First-principles data

[rev-vdW-DF2] subsurface interstitial H under the stepped Ir(211) surface, the most weakly bound atom of an adsorbed layer of 9.6 H atoms/nm² (7 per cell), with the others left on the surface, most stable site 2.15 to 4.3 Å deep (remark: this method missed its lab check on pure metals): energy relative to H on the surface = 1.48 eV
[r2SCAN+rVV10 on rescaled rev-vdW-DF2 geometries] subsurface interstitial H under the Si-terminated NiSi2(111) surface, the most weakly bound atom of an adsorbed layer of 9.8 H atoms/nm² (5 per cell), with the others left on the surface, most stable site 2.58 to 5.16 Å deep (remark: the same calculation in rev-vdW-DF2 missed its lab check on pure metals): energy relative to H on the surface = 1.77 eV
[rev-vdW-DF2] interstitial hydrogen just below the copper (111) surface, 5 H adatoms per cell (9.9 nm⁻²), the most weakly bound one moved to its preferred site between 2.15 and 4.3 Å deep while the rest remain adsorbed (remark: this method missed its lab check on pure metals): energy relative to H on the surface = 0.61 eV
[BEEF-vdW on rescaled rev-vdW-DF2 geometries] subsurface interstitial H under the Al/Rh-terminated RhAl(110) surface, the most weakly bound atom of an adsorbed layer of 10.6 H atoms/nm² (8 per cell), with the others left on the surface, most stable site up to 2.15 Å deep (remark: the same calculation in rev-vdW-DF2 missed its lab check on pure metals): energy relative to H on the surface = 1.13 eV
[rev-vdW-DF2] interstitial hydrogen just below the silicon-terminated (111) surface of CoSi2, 5 H adatoms per cell (10.1 nm⁻²), the most weakly bound one moved to its preferred site between 2.58 and 5.16 Å deep while the rest remain adsorbed (remark: this method missed its lab check on pure metals; the thin clean slab is slightly more stable with its upper planes slid): energy relative to H on the surface = 1.20 eV
[BEEF-vdW on rescaled rev-vdW-DF2 geometries] interstitial hydrogen just below the aluminum-terminated (110) surface of Al3Ta, 7 H adatoms per cell (10.0 nm⁻²), the most weakly bound one moved to its preferred subsurface site no deeper than 2.15 Å while the rest remain adsorbed (remark: the same calculation in rev-vdW-DF2 missed its lab check on pure metals): energy relative to H on the surface = 0.76 eV
[RPBE on rescaled rev-vdW-DF2 geometries] subsurface interstitial H under the Al/Sc-terminated Al3Sc(111) surface, the most weakly bound atom of an adsorbed layer of 10.3 H atoms/nm² (9 per cell), with the others left on the surface, most stable site up to 2.15 Å deep (remark: the same calculation in rev-vdW-DF2 missed its lab check on pure metals): energy relative to H on the surface = 0.18 eV
[BEEF-vdW on rescaled rev-vdW-DF2 geometries] interstitially dissolved H in the subsurface region of NiAl(110) terminated by Al and Ni, 7 H adatoms per cell (10.0 nm⁻²), the most weakly bound one moved to its preferred site between 2.15 and 4.3 Å deep while the rest remain adsorbed (remark: the same calculation in rev-vdW-DF2 missed its lab check on pure metals): energy relative to H on the surface = 0.73 eV
[rev-vdW-DF2] subsurface interstitial H under the Al-terminated RuAl(100) surface, the most weakly bound atom of an adsorbed layer of 9.8 H atoms/nm² (7 per cell), with the others left on the surface, most stable site 2.15 to 4.3 Å deep (remark: this method missed its lab check on pure metals): energy relative to H on the surface = 0.71 eV
[BEEF-vdW on rescaled rev-vdW-DF2 geometries] subsurface interstitial H under the W(110) surface, the most weakly bound atom of an adsorbed layer of 15.8 H atoms/nm² (9 per cell), with the others left on the surface, most stable site up to 2.15 Å deep (remark: the same calculation in rev-vdW-DF2 missed its lab check on pure metals; metastable, as a structure with another adatom moved lies lower): energy relative to H on the surface = 1.21 eV
[rev-vdW-DF2] interstitially dissolved H in the subsurface region of IrAl(110) terminated by Al and Ir, 5 H adatoms per cell (9.8 nm⁻²), the most weakly bound one moved to its preferred site between 2.15 and 4.3 Å deep while the rest remain adsorbed (remark: this method missed its lab check on pure metals): energy relative to H on the surface = 1.73 eV
[rev-vdW-DF2] subsurface interstitial H under the Ni-terminated δ-Ni2Si(100) surface, axes b < a < c, 1.9 H atoms/nm², most stable site up to 2.15 Å deep (remark: this method missed its lab check on pure metals): energy relative to H on the surface = 0.84 eV
[rev-vdW-DF2] hydrogen interstitial in the subsurface region of C54-TiSi2(111) (Si-terminated), axes a < b < c, the most weakly bound atom of an adsorbed layer of 10.3 H atoms/nm² (7 per cell), with the others left on the surface, most stable site 2.15 to 4.3 Å deep (remark: this method missed its lab check on pure metals; the clean surface is partly reconstructed; the layer reconstructs the surface, and other reconstructions may be lower): energy relative to H on the surface = 0.59 eV
[r2SCAN+rVV10 on rescaled rev-vdW-DF2 geometries] atomic hydrogen occupying a subsurface interstice of the stepped Mo(321) facet, 8 H adatoms per cell (14.4 nm⁻²), the most weakly bound one moved to its preferred site between 2.15 and 4.3 Å deep while the rest remain adsorbed (remark: the same calculation in rev-vdW-DF2 missed its lab check on pure metals): energy relative to H on the surface = 1.09 eV
[RPBE on rescaled rev-vdW-DF2 geometries] interstitial hydrogen just below the silicon-terminated (011) surface of PtSi, axes b < a < c, 1.3 H atoms/nm², most stable site 2.37 to 4.73 Å deep (remark: the same calculation in rev-vdW-DF2 missed its lab check on pure metals; reference state: run without spin, though it may be magnetic): energy relative to H on the surface = 2.02 eV
[RPBE on rescaled rev-vdW-DF2 geometries] subsurface interstitial H under the Co/Si-terminated CoSi(100) surface, 1.3 H atoms/nm², most stable site 2.15 to 4.3 Å deep (remark: the same calculation in rev-vdW-DF2 missed its lab check on pure metals): energy relative to H on the surface = 0.99 eV